First-principles data

formula, space group, theory, result
Mg2Ti4CN, No. 164, vdW-DF-cx, density of states within about 0.4 eV of the Fermi level 0.714 states/eV per atom
Mn3Fe6SiGe2, No. 71, DFT-r2SCAN, density of states within about 0.4 eV of the Fermi level 0.990 states/eV per atom; spin polarisation near the Fermi level -9.77 %; largest spin moment on one atom 2.322 μB